r²SCAN+rVV10 run on clean (10-10) face of AlN, neutral Sc atom on Al's site, 1.23 nm² surface cell finished: Bader charge of the Sc atom (in the top atomic layer) = 1.87 e, Bader charge of the Sc atom (in the second atomic layer) = 1.88 e, Bader charge of the Sc atom (in the third atomic layer) = 1.88 e, Bader charge of the Sc atom (in the fourth atomic layer) = 1.88 e, Bader charge of the Sc atom (in the sixth atomic layer) = 1.88 e
r²SCAN+rVV10 run on 2H-WS2 (P63/mmc), Sc-for-W substitution (Sc(W)) finished: Bader charge of the Sc atom in charge state 0 = 1.66 e, Bader charge of the Sc atom in charge state -1 = 1.64 e, Bader charge of the Sc atom in charge state -2 = 1.63 e, Bader charge of the Sc atom in charge state -3 = 1.61 e